First-principles data

| Compound | System | Method | Remark | Result |
|---|---|---|---|---|
| a-HfO2 (6.7 OH/nm²) | H2 adsorbed on a full inhibitor layer of bis(dimethylamino)dimethylsilane (bound by SiMe2(NMe2)2 + H* → SiC4H12N* + C2H7N; 1.7 per nm²), 1.19 nm² periodic slab, gas held at 10 Pa | transition-state theory on r2SCAN+rVV10 | this method missed its lab check on layers' densities and losses; one patch of a glass that a learned potential made | log10 of the fractional coverage of physisorbed or chemisorbed intact molecules in equilibrium with the gas at 250 °C, not counting reactions -7.1 |
| As dangling bond (backed by one As, one Ga and one In) with O in place of the As near the interface of Al2O3 on As-terminated In0.5Ga0.5As(001) | interface 1 (Al2O3 on the upper As-terminated In0.5Ga0.5As(001) face), 0.9 Å into the In0.5Ga0.5As | r2SCAN | one site in one model; one charge is only metastable; includes a wider rearrangement of the stack; the same calculation in HSE06 missed its lab check | ε(0/-2) − E_VBM, In0.5Ga0.5As -0.06 eV; ε(-1/-2) − E_VBM, In0.5Ga0.5As -0.28 eV |